DFT results

formula, system, method, result
AlN(10-10) with each surface Al terminated by one F and each surface N by one H, "etch step *AlF + *N + HF(g) + H2O(g) → *AlF-F + *N-H + H2O(g), where F is shared with Al (HF splitting its H-F bond over AlF and N, with H2O as the proton's relay), 0.93 nm² cell", r2SCAN+rVV10, highest occupied orbital energy of the initial slab on the absolute vacuum scale -8.55 eV; E_LUMO − E_vac of the slab before reaction -3.28 eV; position of the slab's highest occupied electronic level after the step and loss of any gaseous product (vacuum level set to zero) -8.69 eV; position of the slab's lowest empty electronic level after the step and loss of any gaseous product (vacuum level set to zero) -3.44 eV
single-silanol-terminated (101) surface of α-cristobalite SiO2 with a hydroxyl density of 4.9 nm⁻², "etch step (*O)3SiF + HF(g) + H2O(g) → (*O)2SiF2 + *OH + H2O(g) (HF breaking the Si-O back bond, with H2O as the proton's relay; biaxially strained by +2%), 1.70 nm² cell", r2SCAN+rVV10, "highest occupied orbital energy of the initial slab on the absolute vacuum scale -8.14 eV; E_LUMO − E_vac of the slab before reaction -1.54 eV; Δμz per cell (TS − initial surface, z pointing out of the surface) 0.32 e Å"